Simulation summary

Calculations on an O atom (bonded to 1 In, 1 Ga and 1 Zn; 3.30 Å from the defect) at an O vacancy holding two H (charge +2; as one H on metal and a hydroxyl; the missing O was bonded to 1 In, 1 Ga and 2 Zn; nearest metals Ga at 1.8 Å, In at 2.1 Å, Zn at 2.4 Å, Zn at 2.5 Å and In at 3.5 Å) in a-InGaZnO4 model prepared by cooling at 270 K/ps with DFT-r2SCAN (remark: such values missed their lab check; a learned potential made the glass) yield a quadrupole coupling C_Q of ¹⁷O of 5.73 MHz and a field-gradient asymmetry η of 0.05.
Calculations on an O atom (bonded to 3 In; 3.32 Å from the defect) at interstitial H (charge +1; as a hydroxyl; nearest metals In at 2.6 Å, In at 2.6 Å, In at 2.7 Å, Ga at 2.8 Å and Ga at 2.9 Å) in amorphous In-Ga-Zn oxide (In:Ga:Zn = 3:1:2) with DFT-r2SCAN (remark: such values missed their lab check; a learned potential made the glass) yield a quadrupole coupling C_Q of ¹⁷O of 4.48 MHz and a field-gradient asymmetry η of 0.45.